First-principles data

tetragonal LiBF4 in I-4 by r2SCAN => compression modulus 5 GPa
triclinic CaSn2F6 in P-1 by PBE => theoretical Eg (direct) 3.87 eV
orthorhombic Rb2Pd3S4 in Fmmm by PBE => ρ 4.37 g/cm3, formation energy ΔEcp relative to the most competing phases -84 meV per atom, cohesive energy 3.52 eV/atom
hexagonal KNb3Te6 in P-62m by r2SCAN+rVV10 (remark: the magnetic order is undecided) => net magnetization 0.0 μB/atom
monoclinic CuNiS4 in P21/c by r2SCAN+rVV10 => ρ 4.49 g/cm3, formation energy ΔEcp relative to the most competing phases 0 meV per atom, cohesive energy 3.89 eV/atom, DOS at the Fermi level 0.29 per eV per atom
tetragonal Tl2Hg6Te7 in P-421m by r2SCAN => net magnetization 0.0 μB/atom
O3-NaTiO2 in R-3m by r2SCAN+U => ρ 3.87 g/cm3, formation energy ΔEcp relative to the most competing phases -24 meV per atom
CaPr2S4 in I-42d by HSE06 (remark: 4f moments left out) => net magnetization 0.0 μB/atom
tetragonal Y2Cu4P5 in I4/mmm by r2SCAN => theoretical band-gap energy 0.0 eV
MgMn6P4 in P-6m2 by PBE => largest site-resolved magnetic moment 1.90 Bohr magnetons, net magnetization 0.00 T, magnitude of the spin polarisation of the Fermi-level density of states 0.0 %, energy of the lowest non-ferromagnetic order relative to the ferromagnetic state -6 meV per magnetic atom
SrNi3O6 in C2/m by r2SCAN+U => ρ 4.90 g/cm3
rhombohedral CaMg2Cu3As3 in R3m by HSE06 => theoretical Eg (direct) 0.49 eV, ρ 4.96 g/cm3, formation energy ΔEcp relative to the most competing phases 70 meV per atom
PbAu2SeS in P212121 by r2SCAN+rVV10 => mean atomic volume 25 A^3/atom
monoclinic AlRuO4 in C2/m by a test of r2SCAN+rVV10's magnetic order (no splitting calculated) => HSE06-calculated average altermagnetic (AM) splitting of opposite-spin bands 0.000 eV
VMnP in P-62m, double counting: fixed, kelvin: 600 by PBEsol+DMFT at 600 K with a fixed double counting, paramagnetic => paramagnetic DMFT band gap 0.0 eV, DMFT mass enhancement 2.4, DMFT Sommerfeld coefficient Cel/T per formula unit 41.7 mJ/(mol K²), largest screened local moment along one axis from paramagnetic DMFT 1.1 Bohr magnetons, maximum DMFT instantaneous local moment √⟨m_z²⟩ 2.19 Bohr magnetons
orthorhombic CsRbSn2I6 in Imm2 by HSEsol => ΔHf -1.0 eV/atom